| compound | symmetry | functional | remark | formation energy [eV per atom] |
|---|---|---|---|---|
| Al2BaPt2 | #129 | MACE-MPA-0 (machine-learned potential) | - | -0.90 |
| Au4Bi2Ge | #11 | HSE06 | doubtful: it includes the strain energy of another functional's geometry | 0.07 |